Simulation summary

Formula  Symmetry  System  Functional  Remark  Result
ReMoS$_{4}$  P-3m1, No. 164  on the lattice of TaMoS4  DFT (LDA)  -  N(E) within ~0.4 eV of E$_{F}$ 0.487 states/eV per atom
Co$_{5}$SbO$_{12}$  C2/m, No. 12  +0.75% shear strain between [010] and [001]  PBE+D3(BJ)  -  N(E) within ~0.4 eV of E$_{F}$ 0.619 states/eV per atom; spin polarization around the Fermi energy -68.64 %; highest spin magnetic moment among all atomic sites 0.679 μB; total energy per atom referenced to zero strain 0.020 meV/atom; shear stress 0.096 GPa
CuFe$_{4}$AlSe$_{8}$  F-43m, No. 216  on the lattice of CuCo4AlSe8  DFT (LDA)  -  N(E) within ~0.4 eV of E$_{F}$ 0.800 states/eV per atom; spin polarization around the Fermi energy -51.83 %; highest spin magnetic moment among all atomic sites 1.014 μB
HfTi3Se5O3  Pmm2  at 9 GPa  DFT (PBEsol)  -  N(E) within ~0.4 eV of E$_{F}$ 0.244 states/eV per atom
Pt$_{3}$IrSi$_{4}$  Cm, No. 8  -  DFT (r2SCAN)  -  N(E) within ~0.4 eV of E$_{F}$ 0.214 states/eV per atom
Li$_{2}$V$_{3}$NbO$_{8}$  R-3m, No. 166  -  revPBE  -  N(E) within ~0.4 eV of E$_{F}$ 0.472 states/eV per atom; spin polarization around the Fermi energy 75.04 %; highest spin magnetic moment among all atomic sites 1.694 μB
PtNi7Si8  Cm  -  rev-vdW-DF2  -  N(E) within ~0.4 eV of E$_{F}$ 0.290 states/eV per atom
LaAl$_{3}$C$_{3}$  P6$_{3}$/mmc, No. 194  at 3 GPa  BLYP  -  N(E) within ~0.4 eV of E$_{F}$ 0.164 states/eV per atom
ordered W$_{0.5}$Mo$_{0.5}$N  P3m1, No. 156  +4.5% shear strain between [1-100] and [11-20]  DFT (r2SCAN)  -  N(E) within ~0.4 eV of E$_{F}$ 0.356 states/eV per atom; total energy per atom referenced to zero strain 13.35 meV/atom; shear stress 9.562 GPa
FeSb  Cmcm, No. 63  -  DFT (PBE)  -  N(E) within ~0.4 eV of E$_{F}$ 0.825 states/eV per atom; highest spin magnetic moment among all atomic sites 1.443 μB
MgAl$_{3}$B$_{8}$  Fmmm, No. 69  -  DFT (r2SCAN)  -  N(E) within ~0.4 eV of E$_{F}$ 0.095 states/eV per atom; relative energy vs. Pmmm ordering 3.933 meV/atom
WSiC$_{2}$  Cm, No. 8  -2.4% biaxial strain in the (001) plane  DFT (r2SCAN)  -  N(E) within ~0.4 eV of E$_{F}$ 0.305 states/eV per atom; total energy per atom referenced to zero strain 22.23 meV/atom; mean biaxial stress (tension positive) -12.85 GPa
Hf$_{5}$NbN$_{6}$  C2/m, No. 12  +2% uniaxial strain along [100]  DFT (PBEsol)  -  N(E) within ~0.4 eV of E$_{F}$ 0.314 states/eV per atom; total energy per atom referenced to zero strain 5.687 meV/atom; axial stress under uniaxial loading (tensile positive) 8.189 GPa
FeCo2NiSi8  P4/mmm  at 4 GPa  DFT (LDA)  -  N(E) within ~0.4 eV of E$_{F}$ 0.363 states/eV per atom
TiAl  Pnma, No. 62  -  DFT (PBEsol)  -  N(E) within ~0.4 eV of E$_{F}$ 0.709 states/eV per atom
Mg$_{2}$Mn$_{3}$AlSe$_{8}$  R-3m, No. 166  +2% biaxial strain in the (11-20) plane  DFT (PBEsol)  -  N(E) within ~0.4 eV of E$_{F}$ 0.385 states/eV per atom; spin polarization around the Fermi energy 58.63 %; highest spin magnetic moment among all atomic sites 3.737 μB; total energy per atom referenced to zero strain 5.179 meV/atom; mean biaxial stress (tension positive) 1.945 GPa
Ti$_{3}$O$_{5}$  C2/m, No. 12  -  DFT (LDA)  doubtful  N(E) within ~0.4 eV of E$_{F}$ 0.403 states/eV per atom
TiMn$_{2}$ Laves phase  -  +2.4% biaxial strain in the (0001) plane, other dimensions held  DFT (r2SCAN)  doubtful: it relaxed to a cell whose proportions differ from the given one's by over 8%  N(E) within ~0.4 eV of E$_{F}$ 0.703 states/eV per atom; spin polarization around the Fermi energy -29.90 %; highest spin magnetic moment among all atomic sites 3.408 μB; total energy per atom referenced to zero strain 42.97 meV/atom; mean biaxial stress (tension positive) 1.313 GPa
CoNi$_{2}$GeSi$_{2}$  Pm, No. 6  -  SCAN  -  N(E) within ~0.4 eV of E$_{F}$ 0.240 states/eV per atom
CuAl2-type CrSb$_{2}$  I4/mcm, No. 140  no spin  DFT (PBE)  -  N(E) within ~0.4 eV of E$_{F}$ 1.156 states/eV per atom; energy relative to the FM-initialized state 238.7 meV per Cr atom
ordered W$_{0.25}$Mo$_{0.75}$Te$_{2}$  Pm, No. 6  +1% uniaxial strain along [010]  PBE+D3(BJ)  -  N(E) within ~0.4 eV of E$_{F}$ 0.347 states/eV per atom; total energy per atom referenced to zero strain 0.728 meV/atom; axial stress under uniaxial loading (tensile positive) 1.060 GPa
TaAsCl  P-6m2  P-6m2 order with 0% unlike pairs  DFT (LDA)  -  N(E) within ~0.4 eV of E$_{F}$ 0.499 states/eV per atom
ordered W$_{0.5}$Mo$_{0.5}$Ge$_{0.5}$Si$_{1.5}$  Pm, No. 6  +2% biaxial strain in the (001) plane, other dimensions held  optB88-vdW  -  N(E) within ~0.4 eV of E$_{F}$ 0.158 states/eV per atom
PbSi$_{2}$Ge$_{3}$  Cm, No. 8  +0.75% biaxial strain in the (100) plane  DFT (PBE)  -  N(E) within ~0.4 eV of E$_{F}$ 0.118 states/eV per atom; total energy per atom referenced to zero strain 0.879 meV/atom; mean biaxial stress (tension positive) 0.731 GPa